Calculated properties

KHg [P-1], r2SCAN structure, axes a < b < c
functional: DFT-HSE06
mean Fermi velocity: 6.18 ×10⁵ m/s

amorphous multicomponent oxide with In, Ga and Zn cations in a mole ratio of 5:1:3, O atom (bonded to 3 In and 1 Zn; 2.77 Å from the defect) (the highest in coupling of 3 such) at interstitial H (charge -1; as H on metal; nearest metals In at 2.0 Å, In at 2.0 Å, Zn at 2.4 Å, Zn at 2.8 Å and In at 3.6 Å)
functional: DFT-r2SCAN
remark: such values missed their lab check; a learned potential made the glass; usually not the lowest form at this charge
quadrupole coupling C_Q of ¹⁷O: 2.58 MHz
field-gradient asymmetry η: 0.35

amorphous multicomponent oxide with In, Ga and Zn cations in a mole ratio of 2:1:1, In atom (bonded to 5 O at 2.09 to 2.21 Å), non-defective cell, melt-quench realization 7
functional: LAK on r2SCAN geometries
remark: such values missed their lab check, which had only other elements; a learned potential made the glass; the sign means little, as η is near 1
quadrupole coupling C_Q of ¹¹⁵In: 92 MHz

Ga1 In1 O4 Zn1 [P2/m], diffusion of interstitial N, with its cations ordered, path: the lowest for long-range travel along one line, charge +3
functional: DFT-HSE06
remark: a rival form or path lies close; not checked against measurements
lowest principal value of the saddle's elastic dipole less the ground state's orientation average (positive if it expands the crystal): -7.8 eV
middle principal value of the saddle's elastic dipole less the ground state's orientation average (positive if it expands the crystal): -7.0 eV
highest principal value of the saddle's elastic dipole less the ground state's orientation average (positive if it expands the crystal): 1.2 eV

SiH2Cl2* dissociation to SiH2Cl* + Cl* over Si-precovered, Si-terminated CoSi2(111) (16.1 adatoms/nm²), 1.12 nm² surface supercell
functional: rev-vdW-DF2
remark: not checked against measurements
reaction energy (each species adsorbed separately): -0.84 eV

hydroxylated monoclinic ZrO2(-111), with 4.5 bridging OH per nm², C atom (bonded to H and 2 C; one of 3 alike) of intact adsorbed pyridine, coverage 0.75 per nm²
functional: HSE06 ΔSCF on r2SCAN+rVV10 geometries
remark: not checked against measurements
core-level C 1s binding-energy shift (relative to C bonded to H and 2 C in gaseous pyridine, 1.39 and 1.39 Å from its heavy neighbours): -0.32 eV

otherwise clean Si(001)-2×1, reaction SiH2* → SiH* + H* (decomposition of an adsorbed fragment; the group's H moves to a surface Si atom that is bonded to its site) bridging neighbouring atoms of two dimers in one row (Si and Si), 2.36 nm² cell
functional: r2SCAN+rVV10
remark: the reference surface relaxed to a lower form
length of the new H-Si bond in the product: 1.49 Å

Mg cluster with 5 atoms on W(110), lowest-energy flat-lying configuration
functional: r2SCAN+rVV10
shortest Mg-Mg distance within the cluster: 3.07 Å
shortest distance to a surface W atom: 2.77 Å
net Bader charge on the cluster: 5.79 e
net Hirshfeld spin moment on the cluster: 0.0 μB
adhesion energy against the free cluster frozen in this shape (positive if bound): 11.13 eV

neutral Sr atom interacting with a neutral Ta atom in vacuum, lowest-energy electronic state found
functional: scalar-relativistic r2SCAN
highest occupied orbital energy (1.4 Å apart): -2.96 eV
highest occupied orbital energy (1.5 Å apart): -2.84 eV
highest occupied orbital energy (1.6 Å apart): -2.74 eV
highest occupied orbital energy (1.8 Å apart): -3.08 eV
highest occupied orbital energy (2 Å apart): -3.40 eV
highest occupied orbital energy (2.2 Å apart): -3.15 eV

gaseous SiCl2(py), name: dichloro(pyridine)silicon
functional: ωB97X-D3(BJ)
Si-Cl distance (center to ligand): 2.136 Å
Si-N distance: 2.012 Å
Cl-Si-Cl angle: 99 degrees
Cl-Si-N angle: 92 degrees

Si3N4 (amorphous, with F and NH, rearranged), one impact of a neutral 25 eV Ar atom, incident along the normal, on a line that passes 0.33 Å from H 1.0 Å below the top and 0.78 Å from N 1.8 Å below the top, slab at 0 K
functional: r2SCAN molecular dynamics
remark: the total energy wasn't well conserved; one trajectory, not a mean; a learned potential made the glass
kinetic energy of the atoms that stay (at the run's end, after 333 fs): 6.83 eV
gain in potential energy (at the run's end, after 333 fs): 6.01 eV
energy carried off by the damping that stands for the surrounding solid (at the run's end, after 333 fs): 11.84 eV

HfZrO4 [Pc], Sb on Hf's site, polar orthorhombic phase, Hf and Zr in alternate (001) planes, charge -2, spin 1/2, about C1 symmetry, nucleus: Hf with 7 O at 2.01 to 2.22 Å, 3.44 Å from the atom with the most spin
functional: DFT-HSE06
remark: hardly checked against measurements for such a metal; this charge is never the stable one; a lower, rearranged state exists; the isotropic part lacks core polarization
principal ¹⁷⁷Hf hyperfine value (smallest in size): 12.6 MHz
principal ¹⁷⁷Hf hyperfine value (middle in size): 14.2 MHz
principal ¹⁷⁷Hf hyperfine value (largest in size): 15.4 MHz

a-SiO2 with 4.1 OH/nm², reaction O-H* + SiH3(NiPr2) → O-SiH3* + HNiPr2 (first ligand exchange), surface cell area 1.45 nm²
functional: ωB97M-V//r2SCAN+rVV10
remark: not checked against measurements; one patch of a glass that a learned potential made; the reference surface relaxed to a lower form
adsorption energy before reaction (negative if bound): -1.09 eV
reaction energy (from the separated reactants to the separated products): -0.69 eV
reaction energy (from the separated reactants to the separated products, at the best site found): -0.79 eV
reaction energy (from the separated reactants to the adsorbed products, before desorption): -1.28 eV
desorption energy of the gaseous product: 0.59 eV

tetragonal (P42/nmc) Hf0.5Zr0.5O2 doped with 6.25 at.% Si (cation basis), -3% biaxial strain relative to the polar phase's (111) plane, lowest-energy orientation for this phase, one Hf15Zr15Si2O64 SQS cell
functional: r2SCAN+rVV10
remark: the tetragonal cell is distorted, and is tetragonal only on average
density: 7.986 g/cm³
effective polar phonon frequency: 297 cm-1

the reaction SiHBr3* → SiHBr2* + Br* on Si-terminated Mo3Si(110)
functional: rev-vdW-DF2
remark: this method missed its lab check; it probably has a faster way to split; DFT didn't follow the whole path
activation barrier from the adsorbed reactant: 0.02 eV
energy of the transition state relative to the gas-phase reactant: -0.59 eV

neutral Ta atom interacting with a neutral Ir atom in vacuum, lowest-energy electronic solution found, interaction potential in units of the bare nucleus–nucleus Coulomb energy
functional: scalar-relativistic r2SCAN
remark: not checked against measurements
screening function (1 Å apart): 0.00342